Formula & Symmetry & Theory & Result \\
\hline
trigonal BaAgBiCl6 & P-31c & r²SCAN+rVV10 & 4d-projected electron count per Ag site in the occupied bands 9.9; silver 4d band centre (filled states only, valence band top at zero) -1.62 eV; 5p-projected electron count per Ba site in the occupied bands 6.0; barium 5p band centre (filled states only, valence band top at zero) -11.68 eV; 6s-projected electron count per Bi site in the occupied bands 2.0; bismuth 6s band centre (filled states only, valence band top at zero) -9.49 eV \\
tetragonal Cs3UI6 & P42/m & r²SCAN+U & 5p-projected electron count per Cs site in the occupied bands 6.0; cesium 5p band centre (filled states only, valence band top at zero) -8.82 eV; 6d-projected electron count per U site in the occupied bands 1.9; 5f-projected electron count per U site in the occupied bands 3.2; uranium 5f band centre (filled states only, valence band top at zero) -0.10 eV; 5p-projected electron count per I site in the occupied bands 5.5 \\
orthorhombic Sc2Mg3Zr3 & Amm2 & r²SCAN & 3d-projected electron count per Sc site in the occupied bands 1.9; centroid of the occupied Sc 3d PDOS (EF = 0) -1.04 eV; 4d-projected electron count per Zr site in the occupied bands 3.4; centroid of the occupied Zr 4d PDOS (EF = 0) -1.14 eV \\
hexagonal LaPt4B & P6/mmm & r²SCAN & 2p-projected electron count per B site in the occupied bands 2.5; centroid of the occupied B 2p PDOS (EF = 0) -5.29 eV \\
triclinic Ca2CrWO6 & P-1 & r²SCAN+U & 3d-projected electron count per Cr site in the occupied bands 4.1; chromium 3d band centre (filled states only, valence band top at zero) -3.80 eV; 5d-projected electron count per W site in the occupied bands 3.3; tungsten 5d band centre (filled states only, valence band top at zero) -5.83 eV; 2p-projected electron count per O site in the occupied bands 5.1; oxygen 2p band centre (filled states only, valence band top at zero) -4.83 eV \\
Ge2MoF8 & P-1 & r²SCAN+U+rVV10 & 2p-projected electron count per F site in the occupied bands 5.5; fluorine 2p band centre (filled states only, valence band top at zero) -4.44 eV \\
Zr2Zn2GaAl & P-6m2 & r²SCAN & 4p-projected electron count per Ga site in the occupied bands 2.9; centroid of the occupied Ga 4p PDOS (EF = 0) -2.87 eV; 3p-projected electron count per Al site in the occupied bands 2.8; centroid of the occupied Al 3p PDOS (EF = 0) -2.73 eV \\
orthorhombic HfRuAl & Cmcm & r²SCAN & 5d-projected electron count per Hf site in the occupied bands 2.9; centroid of the occupied Hf 5d PDOS (EF = 0) -2.27 eV; 4d-projected electron count per Ru site in the occupied bands 7.5; centroid of the occupied Ru 4d PDOS (EF = 0) -2.48 eV; 3p-projected electron count per Al site in the occupied bands 2.2; centroid of the occupied Al 3p PDOS (EF = 0) -3.55 eV \\
monoclinic Mn3Be2Si4 & C2/c & r²SCAN & 3d-projected electron count per Mn site in the occupied bands 6.2; centroid of the occupied Mn 3d PDOS (EF = 0) -1.90 eV; 3p-projected electron count per Si site in the occupied bands 2.7; centroid of the occupied Si 3p PDOS (EF = 0) -5.00 eV \\
monoclinic C6H12O4·H2O & C2 & r²SCAN+rVV10 & 2p-projected electron count per C site in the occupied bands 2.7; carbon 2p band centre (filled states only, valence band top at zero) -4.61 eV; 1s-projected electron count per H site in the occupied bands 0.6; hydrogen 1s band centre (filled states only, valence band top at zero) -5.14 eV; 2p-projected electron count per O site in the occupied bands 4.8; oxygen 2p band centre (filled states only, valence band top at zero) -3.61 eV \\
V2WMn & F-43m & r²SCAN & 3d-projected electron count per V site in the occupied bands 4.0; centroid of the occupied V 3d PDOS (EF = 0) -1.58 eV; 5d-projected electron count per W site in the occupied bands 5.1; centroid of the occupied W 5d PDOS (EF = 0) -2.51 eV; 3d-projected electron count per Mn site in the occupied bands 5.9; centroid of the occupied Mn 3d PDOS (EF = 0) -2.09 eV \\
orthorhombic Tm5Si2Sb2 & Cmce & r²SCAN & 5p-projected electron count per Sb site in the occupied bands 3.8; centroid of the occupied Sb 5p PDOS (EF = 0) -3.04 eV \\
monoclinic NH4Ho(SO4)2·H2O & P21/c & r²SCAN & 2p-projected electron count per N site in the occupied bands 4.2; nitrogen 2p band centre (filled states only, valence band top at zero) -6.72 eV; 1s-projected electron count per H site in the occupied bands 0.4; hydrogen 1s band centre (filled states only, valence band top at zero) -6.91 eV; 5d-projected electron count per Ho site in the occupied bands 1.2; holmium 5d band centre (filled states only, valence band top at zero) -4.10 eV \\
α-zinc metaphosphate & - & r²SCAN & 3d-projected electron count per Zn site in the occupied bands 10; zinc 3d band centre (filled states only, valence band top at zero) -3.25 eV; 3p-projected electron count per P site in the occupied bands 1.1; phosphorus 3p band centre (filled states only, valence band top at zero) -5.90 eV; 2p-projected electron count per O site in the occupied bands 5.1; oxygen 2p band centre (filled states only, valence band top at zero) -3.10 eV \\
hexagonal V4ZnGaC2 & P-6m2 & r²SCAN & 3d-projected electron count per V site in the occupied bands 3.9; centroid of the occupied V 3d PDOS (EF = 0) -2.57 eV; 3d-projected electron count per Zn site in the occupied bands 9.9; centroid of the occupied Zn 3d PDOS (EF = 0) -7.00 eV; 4s-projected electron count per Ga site in the occupied bands 1.2; centroid of the occupied Ga 4s PDOS (EF = 0) -6.66 eV \\
Ir2FeGa & I4/mmm & r²SCAN & 4p-projected electron count per Ga site in the occupied bands 2.5; centroid of the occupied Ga 4p PDOS (EF = 0) -5.22 eV \\